| Formula | Symmetry | System | Method | Remark | Result |
|---|---|---|---|---|---|
| SnSi2Ge3 | Cm | - | LC-ωPBE | - | theoretical band gap 4.99 eV |
| tetragonal Y4N3 | I4/mmm | - | r2SCAN+SOC | - | density of states within about 0.2 eV of the Fermi level 0.306 states/eV per atom |
| zinc-blende MgSe | F-43m | (001) biaxial strain, ε = -0.8% | SOGGA11 | doubtful: the cells may be in different spin or electronic states, so their differences needn't come from the stated change | volume 27.3 Å³ per atom |
| ZnAl2SiO6 | R3 | - | QSGW | - | theoretical band gap 8.66 eV |
| monoclinic Ca4Cu2SbAsBi2 | Cm | - | r²SCAN | - | density of states within about 0.2 eV of the Fermi level 0.452 states/eV per atom |
| trigonal Ga2AlAs3 | P3m1 | - | r²SCAN | - | lowest optical phonon at the zone centre (negative if imaginary) 40.61 cm⁻¹ |
| monoclinic SrAlSiO4F | C2/c | - | GGA-PBEsol | - | static dielectric constant 9.3 |
| YScF6 | Fm-3m | - | PET-MAD-S 1.6+D3(BJ) (machine-learned potential) | - | bulk modulus 87 GPa |
| hexagonal Fe3PbGe2 | P-6m2 | - | DFT-LDA | - | density of states within about 0.2 eV of the Fermi level 1.026 states/eV per atom; spin polarisation near the Fermi level -11.71 %; largest spin moment on one atom 1.972 μB |
| tetragonal Cu2CdSiTe4 | I-42m | using the Cu2ZnSiTe4 cell parameters | SCAN+rVV10 | - | theoretical band gap 0.75 eV |
| BeZn4S5 | I-4m2 | +1.2% biaxial strain in the (001) plane | r²SCAN | - | static dielectric constant 8.5 |
| trigonal AgAlS2 | P3m1 | - | GGA-PBEsol | - | energy relative to the R-3m structure 8.84 meV/atom |
| orthorhombic NiB | Cmcm | uniaxially strained by -1.5% along [010] | r²SCAN | - | longest distance from B to its first shell of neighbours 1.778 Å; mean transverse strain 0.500 % |
| tetragonal Ba2AuInO4 | P4/mmm | - | r²SCAN | - | electron effective mass 0.31 electron masses |
| monoclinic Li3AgBr3I | Cm | - | r²SCAN | doubtful | hole mass (harmonic mean over directions) 1.909 m_e |
| cubic HgPb3S4 | P-43m | - | HSE | - | hole mass (harmonic mean over directions) 0.781 m_e |